{"compound": "activated complex in the gas-phase protolytic reaction between SiH2FI and HF that yields SiH2F2 and HI", "system": "on the singlet surface", "method": "ωB97X-D3(BJ)", "imag. freq. (abs. value) [cm⁻¹]": 201, "net charge of the first reactant fragment from Hirshfeld population analysis [e]": -0.11}
{"compound": "gas-phase oxidative addition Ir(hfac)(CO) + N2H4 → Ir(hfac)(NH2)2(CO)", "system": "hfac: hexafluoroacetylacetonate", "method": "transition-state theory with Eckart tunneling on ωB97M-V//ωB97X-D3(BJ)", "remark": "this method missed its lab check on rates; spin-contaminated; overstated, as the saddle lies below the reactants; may be far slower at low pressure", "log10 of the per-collision reaction probability at 100 °C in the high-pressure limit": -5.0, "log10 of the per-collision reaction probability at 200 °C in the high-pressure limit": -5.1, "log10 of the per-collision reaction probability at 300 °C in the high-pressure limit": -5.1, "log10 of the per-collision reaction probability at 400 °C in the high-pressure limit": -5.1}
{"compound": "Ru(acac)3* → Ru(acac)2* + acac* on Al-precovered Ru(0001) (13.2 Al/nm²)", "system": "1.59 nm² cell, acac: acetylacetonate", "method": "r2SCAN+rVV10//rev-vdW-DF2", "remark": "the same calculation in rev-vdW-DF2 missed its lab check on clean surfaces' barriers; the surface itself rearranges; the search may have missed a lower arrangement of the layer; DFT didn't follow the whole path", "forward activation barrier from the adsorbed reactant [eV]": 0.43, "saddle-point energy with respect to the gaseous reactant [eV]": -2.48}
{"compound": "Pd(C2O4)(OH)(H2O)⁻ (aq)", "system": "square planar, singlet, ligand bound by 2 carboxyl O; ligand, in any protonation state: oxalate", "method": "B3LYP-D4/C-PCM with no outer waters", "bond length r(O-H) at the H bearing the most positive charge [Å]": 0.973, "ZPE [kJ mol⁻¹]": 169.3, "number of atoms directly bonded to the palladium atom": 4}
{"compound": "α-Al2O3", "space_group": "R-3c", "system": "As on Al's site, net spin 1 μB at charge -3 and 0 μB at charge -4, in a metastable form at charge -3", "method": "HISS", "remark": "one charge is never the lowest (negative U); an unsure charge correction; this method missed its lab check", "(3−/4−) defect level above the top of the valence band [eV]": 7.28, "(3−/4−) defect level below the bottom of the conduction band [eV]": 2.17}
{"compound": "H-covered GaN(000-1)", "system": "neutral Y atom on Ga's site, H on three top atoms in four, 1.05 nm² cell", "method": "rev-vdW-DF2//r2SCAN+rVV10", "remark": "r2SCAN+rVV10 missed its lab check", "segregation energy from the sixth atomic layer to the second atomic layer, negative if favourable [eV]": -0.21}
{"compound": "zinc-blende indium phosphide", "space_group": "F-43m", "system": "O dopant on a P site complexed with H at an interstitial site, charge +1, spin 1/2, about C3v symmetry, nucleus: O with 1 H at 0.99 Å and 3 In at 2.39 to 2.41 Å, part of the defect, 0.99 Å from the atom with the most spin", "method": "HSE06", "remark": "this charge is never the stable one", "¹⁷O A-tensor eigenvalue of smallest magnitude [MHz]": -114, "¹⁷O HFC principal value Aii (second largest in magnitude) [MHz]": -114, "¹⁷O A-tensor eigenvalue of largest magnitude [MHz]": -142, "core spin-polarisation contribution to A_iso(¹⁷O) [MHz]": 4.21}
{"compound": "half-monolayer (2×1) phase of O in triply coordinated sites on W(110)", "system": "N atom (in C6H18HfN3; bonded to 2 C and Hf; one of 2 alike) of the adsorbed product of the step Hf(NMe2)4 → Hf(NMe2)3* + NMe2*, areal coverage of 0.88 per square nanometer", "method": "RPBE ΔSCF on r2SCAN+rVV10 geometries", "remark": "its lab check passed, but had no case like this; the product may have lower forms; the hole is probably overscreened in this small cell", "N 1s BE (vs. EF, one-point calibration to experiment) [eV]": 398.06}
{"compound": "interstitial H in amorphous In-Al-Zn oxide (In:Al:Zn = 3:1:2)", "system": "charge -1, as a hydroxyl whose O is bonded to Zn at 1.93 Å, In at 2.29 Å, In at 2.37 Å, with the next O 1.56 Å from H", "method": "r2SCAN", "remark": "a learned potential made the glass; this method's wavenumbers just missed their lab check", "harmonic O-H stretching frequency [cm⁻¹]": 2733, "interatomic distance of the O–H bond [Å]": 1.016, "q_Bader(H) [e]": 0.61}
{"compound": "ferroelectric o-phase (Pca21) Hf0.5Zr0.5O2 (001) layer between two grounded N-terminated TiN (111) contacts", "system": "8 cation planes thick, ordered alloy, rock-salt TiN strained to fit the film, abrupt single-domain model, polarization counted from cubic fluorite, with 1 O removed for each outermost cation at its top interface, polarized toward the top interface", "method": "r2SCAN+rVV10", "remark": "the same calculation in HSE06 missed its lab check; an electrode reconstructed", "n-type SBH (polarization away from the interface) [eV]": 1.45, "electron injection barrier at the electrode to which the polarization points [eV]": 0.56, "hole barrier Φh at the interface with negative bound polarization charge [eV]": 3.11, "depth of the valence-band maximum below the electrode Fermi level (P toward the interface) [eV]": 4.00}
{"compound": "Rh(C2H4)2(acac) adsorbed on Rh(211) precovered with 7.9 NH per nm²", "system": "1.78 nm² cell, acac: acetylacetonate", "method": "RPBE//rev-vdW-DF2", "remark": "the same calculation in rev-vdW-DF2 missed its lab check on clean surfaces", "adsorption energy ΔE_ads (exothermic negative) [eV]": 0.49}
{"compound": "amorphous In-Ga oxide (In:Ga = 1:5)", "system": "O atom (bonded to 3 Ga; 2.73 Å from the defect) at an O vacancy with one H 4.1 Å away (charge +1; as H on metal; the missing O was bonded to 3 Ga; the metals nearest to the vacant site are Ga at 2.2 Å, Ga at 2.6 Å, Ga at 2.9 Å, Ga at 3.1 Å and Ga at 3.1 Å)", "method": "HSE06 on r2SCAN geometries", "remark": "such values missed their lab check; a learned potential made the glass", "electric quadrupole coupling constant C_Q of the O-17 nucleus [MHz]": 7.00}